Calculated properties

According to r²SCAN, MgRh4Zn2Sn (R-3m) has a calculated band gap with spin-orbit coupling of 0.00 eV.
At the HSE06 level, tetragonal barium tin telluride BaSn2Te4 (I422) shows a calculated band gap with spin-orbit coupling of 0.00 eV.
At the r²SCAN level, CaGaSn (P63/mmc) shows a calculated band gap with spin-orbit coupling of 0.00 eV.
At the r2SCAN+rVV10 level, monoclinic Th4GeTe4 (C2/m) shows a calculated band gap with spin-orbit coupling of 0.00 eV.
According to r²SCAN, orthorhombic intermetallic Ca2RhIrZn (Imm2) has a calculated band gap with spin-orbit coupling of 0.00 eV.
At the HSE06 level, cubic intermetallic Y4Sn3 (I-43d) shows a calculated band gap with spin-orbit coupling of 0.00 eV.
At the r²SCAN level, monoclinic intermetallic Nb2Co3Pt4 (C2/m) shows a calculated band gap with spin-orbit coupling of 0.00 eV.
At the r²SCAN level, orthorhombic intermetallic PaCoAu (Cmcm) shows a calculated band gap with spin-orbit coupling of 0.00 eV.
According to r²SCAN, monoclinic intermetallic HfPd8In2 (C2/m) has a calculated band gap with spin-orbit coupling of 0.00 eV.
According to HSE06, orthorhombic nickel titanium telluride NiTiTe2 (Pmna) has a calculated band gap with spin-orbit coupling of 0.00 eV.
According to r2SCAN+rVV10, Rb4Y3NpS8 (R-3m) has a calculated band gap with spin-orbit coupling of 0.69 eV.
At the HSE06 level, orthorhombic intermetallic PdAuBi (Cmcm) shows a calculated band gap with spin-orbit coupling of 0.00 eV.
According to r²SCAN, tetragonal intermetallic Sr2Pt4Ga3Bi (P-4m2) has a calculated band gap with spin-orbit coupling of 0.00 eV.
According to r²SCAN, LaAu2GaAl (P4/nmm) has a calculated band gap with spin-orbit coupling of 0.00 eV.
According to r²SCAN, LaPtAl (P-62m) has a calculated band gap with spin-orbit coupling of 0.00 eV.
At the r2SCAN+rVV10 level, orthorhombic thallium ytterbium indium telluride TlYbInTe3 (Cmcm) shows a calculated band gap with spin-orbit coupling of 0.00 eV.
At the r²SCAN level, orthorhombic uranium cobalt silicide UCoSi2 (Cmcm) shows a calculated band gap with spin-orbit coupling of 0.00 eV.
At the r²SCAN level, cubic niobium manganese antimonide NbMnSb (F-43m) shows a calculated band gap with spin-orbit coupling of 0.00 eV.
According to r²SCAN, Ba2PdOsO6 (C2/m) has a calculated band gap with spin-orbit coupling of 0.00 eV.
According to r²SCAN, tetragonal intermetallic TaNbFe2 (P4/mmm) has a calculated band gap with spin-orbit coupling of 0.00 eV.
At the HSE06 level, cubic bismuth palladium oxide Bi4Pd6O19 (I23) shows a calculated band gap with spin-orbit coupling of 0.00 eV.
At the r²SCAN level, orthorhombic calcium gold aluminum germanide Ca2Au3Al4Ge2 (Cmmm) shows a calculated band gap with spin-orbit coupling of 0.00 eV.
According to r²SCAN, Zr3RuIr2Ga3 (P-62m) has a calculated band gap with spin-orbit coupling of 0.00 eV.
According to HSE06, monoclinic La4BiAs2P (P2/m) has a calculated band gap with spin-orbit coupling of 0.00 eV.